{"formula": "CoPt2Al4", "sg": "R-3m", "case": "(0001) surface, 13.5 Å film", "xc": "PET-OMat-S (machine-learned potential)", "surface energy [J/m²]": 1.25}